Computed values

crystal & case & functional & remark & log10(s$_r$) at 300 °C, with s$_r$ the reactive sticking coefficient without blocking by the layer \\
\hline
reaction Rh(C2H4)2(acac)* → Rh(C2H4)2* + acac* on Rh(111) precovered with 10.2 O per nm² & 1.57 nm² cell, acac: acetylacetonate & harmonic transition-state theory on rev-vdW-DF2 & this method missed its lab check on clean surfaces' barriers; may be too fast, as any rise to the separated fragments isn't counted & -7.3 \\